Compound & Symmetry & System & Method & Volume in LDA [Å³ per atom] & Formation energy in LDA [eV per atom] \\
\hline
Li$_{7}$Hf$_{14}$N$_{18}$ & C2/m, No. 12 & compare: mixture & DFT (LDA) & 10.40 & -1.839 \\